formula  symmetry  case  theory  remark  result
Pd (palladium)  Fm-3m  interstitial N atom (Nᵢ), under 1 bar of N2, if no compound forms  r²SCAN+rVV10 on rescaled r²SCAN geometries  the same calculation in r2SCAN missed its lab check on heats of solution; run without spin, though r2SCAN would give the crystal moments  log10 of the nitrogen solubility (atoms per host atom) at 100 °C -20.2; log10 of the nitrogen solubility (atoms per host atom) at 400 °C -13.0; log10 of the nitrogen solubility (atoms per host atom) at 800 °C -9.6
amorphous oxide of In and Ga in the atomic ratio 1:2  -  Ga atom (neighbours O at 1.80, 1.83, 1.87 and 1.92 Å; nearest metal Ga at 2.93 Å; 1.91 Å from the defect) at an O vacancy (charge +2; the missing O was bonded to 1 In and 2 Ga; nearest metals Ga at 1.7 Å, Ga at 1.9 Å, In at 2.2 Å, In at 3.2 Å and Ga at 3.5 Å)  r²SCAN ΔSCF  not checked against measurements; a learned potential made the glass; without the cell's charged background, about 0.2 eV higher per unit of positive charge  ΔBE(Ga 2p) relative to the Ga mean in the defect-free film 0.34 eV
freestanding (110)-oriented HfO₂ thin film 5 cation layers thick, cut from the ferroelectric orthorhombic Pca2_1 phase  -  polar axis c, bare  r²SCAN+rVV10  this method missed its lab check  interlayer relaxation between cation layers 1 and 2 relative to the bulk (numbered from the surface with the higher vacuum level) -9.8 %; interlayer relaxation between cation layers 2 and 3 relative to the bulk (numbered from the surface with the higher vacuum level) 2.3 %; interlayer relaxation between cation layers 3 and 4 relative to the bulk (numbered from the surface with the higher vacuum level) 5.2 %; interlayer relaxation between cation layers 4 and 5 relative to the bulk (numbered from the surface with the higher vacuum level) -15.5 %
the reaction C2H5* → CH3* + CH2* on Si-terminated Mo3Si(110)  -  -  r²SCAN+rVV10//rev-vdW-DF2  the same calculation in rev-vdW-DF2 missed its lab check  activation energy from the adsorbed reactant 2.01 eV
anatase (titanium dioxide)  -  H-N pair (Hᵢ–N_O), charge 0  DFT (r2SCAN)  such values missed their lab check  ΔEB(O 1s) relative to the perfect crystal (initial state, mean of 2 atoms 2.4 Å from the defect centre) -0.06 eV; ΔEB(O 1s) relative to the perfect crystal (initial state, mean of 3 atoms 2.7 Å from the defect centre) -0.03 eV; O 1s XPS binding energy shift from the pristine host (initial-state approximation, one atom 2.9 Å away from the defect center) 0.04 eV; ΔEB(O 1s) relative to the perfect crystal (initial state, mean of 2 atoms 3.1 Å from the defect centre) -0.01 eV; ΔEB(O 1s) relative to the perfect crystal (initial state, mean of 2 atoms 3.3 Å from the defect centre) 0.08 eV
amorphous In-Ga-Zn-O (In:Ga:Zn = 3:1:2)  -  O atom (neighbours Ga at 1.88 Å (which has 5 O), Zn at 2.08 Å (5 O), In at 2.09 Å (5 O), Zn at 2.19 Å (5 O); 3.2 Å from the defect) at an O vacancy holding one H (charge +1; as H on metal; the missing O was bonded to 3 In; nearest metals In at 2.1 Å, In at 2.2 Å, In at 2.6 Å, Zn at 3.3 Å and Zn at 3.5 Å)  LAK ΔSCF on r²SCAN geometries  not checked against measurements; a learned potential made the glass; without the cell's charged background, about 0.2 eV higher per unit of positive charge  ΔBE(O 1s) relative to the O mean in the defect-free film 0.16 eV
surface decomposition of SiI₂* to SiI* + I* on the Si termination of TaSi₂(10-12)  -  -  RPBE//rev-vdW-DF2  not checked against measurements; the surface itself rearranges  ΔEr (each adsorbed species calculated separately) -0.74 eV
wurtzite GaN  P63mc  Hg on Ga's site, net spin 2 μB at charge +1 and 1 μB at charge 0  DFT (r2SCAN)  one charge would lose its carrier to a band  ΔQ (+1/0) 1.13 amu^½ Å; largest atom displacement on changing charge state, +1/0 0.06 Å
electron-attachment-induced fragmentation of vapor-phase OsOF into OsO⁻ and neutral F  -  -  B2GP-PLYP-D3(BJ)//ωB97X-D3(BJ)  not checked against measurements  reaction threshold energy from thermochemistry at 0 K 3.41 eV
Ru₂Si  Pnma  0.2 at.% excess Ru  PBEsol + transition-state theory with r²SCAN vibrations  the same calculation in r2SCAN missed its lab check on diffusion in compounds; a lower path may exist  Ea of the net-transport (non-tracer) diffusivity of Ru along b at 300 °C 3.60 eV; log10 of the mass-transport (non-tracer) diffusion coefficient of Ru along the b axis in cm²/s at 100 °C -48.4; log10 of the mass-transport (non-tracer) diffusion coefficient of Ru along the b axis in cm²/s at 300 °C -31.4; log10 of the mass-transport (non-tracer) diffusion coefficient of Ru along the b axis in cm²/s at 400 °C -26.7
amorphous In-Ga-Zn-O (In:Ga:Zn = 5:1:3)  -  O atom (bonded to 2 In, 1 Ga and 1 Zn; 3.12 Å from the defect) at an O vacancy holding two H (charge 0; as two H on metals; the missing O was bonded to 3 In and 1 Zn; nearest metals In at 1.9 Å, In at 2.5 Å, In at 2.5 Å, Zn at 2.6 Å and In at 3.6 Å)  DFT (r2SCAN)  not checked against measurements; a learned potential made the glass; with the core hole its sign may differ  initial-state contribution to the O 1s binding energy shift from the average over O atoms in the defect-free film 0.28 eV; defect-induced initial-state shift in the O 1s binding energy of the same atom -0.12 eV
atomic Cl adsorbed on H-covered Ru(0001) (1 ML H in fcc sites)  -  coverage 0.99 per nm²  r²SCAN+rVV10  not checked against measurements  adsorption energy, negative when adsorption is favourable -2.47 eV; adsorption energy relative to ½ Cl₂ -1.16 eV